r2SCAN gives Sn3Sb4 (No. 215) (pressurized to 2 GPa) a cell parameter a of 6.144 angstrom, a D_calc of 6.036 g/cm³ and an average nearest-neighbor distance of 2.833 angstrom.
PBEsol gives MgLaPd4In2 (R-3m) a cell parameter a of 4.546 angstrom, a c-axis length of 25.45 angstrom, a D_calc of 8.952 g/cm³ and an average nearest-neighbor distance of 2.740 angstrom.